Computed values

## Mg3Cd5Si4 [P-43m]
HSE results
remark: doubtful: it includes the strain energy of another functional's geometry
E_mix (ref. Mg2Si and Cd2Si, both Fm-3m): -20.41 meV per atom

## BaSrBiSbO6 [R3], neutral O vacancy (4-fold site), 30-atom cell
HSE results
computed widest band gap in the vicinity of the Fermi level: 2.373 eV
computed E_LUMO − E_HOMO: 2.373 eV

## Zr2TiN2 [C2/m]
r2SCAN-L results
density of states within about 0.4 eV of the Fermi energy: 0.444 states/eV per atom

## orthorhombic SiSe2, substitutional Bi on the Si site, 1 in 16
HSE06+D3(BJ) results
computed widest band gap in the vicinity of the Fermi level: 2.222 eV
computed E_LUMO − E_HOMO: 0.000 eV
measured: undoped SiSe2 (phase not stated): band gap 2.4 eV

## RbAgS3(001) surface [C2/c], 7.0 Å film
HSE results
computed lowest direct bandgap: 2.779 eV

## Sc4RhGa3, (110) film, about 9 Å thick, with Sn for the outermost Ga
HSE results
WF: 4.20 eV

## NaAlF4(110) surface [Cmcm], 7.1 Å film
HSE results
ionisation energy: 9.78 eV

## NaMoO2 [P-1], neutral O vacancy (site 4 of 4), 32-atom cell
r²SCAN results
computed widest band gap in the vicinity of the Fermi level: 0.615 eV
computed E_LUMO − E_HOMO: 0.615 eV

## Cu2SiSeTe2 [Cmc21]
GGA-PBEsol results
remark: doubtful: the gap is so narrow that the bands may be inverted
electron band mass: 0.39 m_e

## MgB4 [Pnma], Br substituting for B (5-fold site), 1 in 32
LDA results
computed widest band gap in the vicinity of the Fermi level: 0.625 eV
computed E_LUMO − E_HOMO: 0.625 eV

## KAg3ZrSe3S [R3m]
GGA-PBEsol results
harmonic mean of the directional hole effective masses: 0.687 m_e
highest phonon frequency at q = 0 for the cell used in the calculation: 402.7 cm⁻¹
E_mix (ref. KAg3ZrSe4 and KAg3ZrS4, both P-43m): -7.216 meV per atom

## Na16Ba6N [Im-3m], neutral Ba on the Na site (6-fold site), 46-atom cell, from the pure elements
r²SCAN results
formation energy: 0.46 eV